First-principles data

## bulk solid Lu(iPr-guan)3, molecular crystal, sp. gr. P-1, Z(primitive) = 2, assumed isotypic with the Er analogue
rev-vdW-DF2 results
remark: this method missed its lab check on differences between like compounds; probably too high, as the crystal has no thermal expansion or disorder
entropy change on sublimation at 298 K and 1 bar: 254 J/(mol K)

## solid Mn(C3HF4)(CO)5 (C3HF4 has SMILES FC(F)=[C-]C(F)F), molecular solid crystallizing in P21/c, primitive cell containing 4 formula units
rev-vdW-DF2 results
remark: this method missed its lab check on differences between like compounds; probably too high, as the crystal has no thermal expansion or disorder
entropy change on sublimation at 298 K and 1 bar: 237 J/(mol K)

## sublimation 1/3 Sn3(Me)6S3(s) → SnC2H6S(g), molecular lattice, space group P43212, primitive-cell Z = 4
rev-vdW-DF2 results
remark: this method missed its lab check on differences between like compounds; probably too high, as the crystal has no thermal expansion or disorder
entropy change on sublimation at 298 K and 1 bar: 200 J/(mol K)